First-principles data

| Compound | Theory | Remark | Result |
|---|---|---|---|
| wurtzite-derived cadmium germanium nitride | r2SCAN, without spin-orbit coupling, over all directions | - | mean electron effective mass 0.16 m_e |
| CuZn(110) on a Sr-terminated SrHfO3(101) (orthorhombic perovskite type) substrate | r2SCAN+rVV10 | - | spacing 2.57 Å |
| I-42d ZnSiAs2(100) on Fd-3m MgIn2S4(100) | r2SCAN+rVV10 | - | work of separation 0.801 J/m²; shortest distance across 2.26 Å; interface dipole -0.262 eV |
| I4/mmm HfH2(101)/I-42d AgAlTe2(101) interface, coincidence cell 2 | r2SCAN+rVV10 | this method failed a lab check: work of separation | work of separation 1.06 J/m² |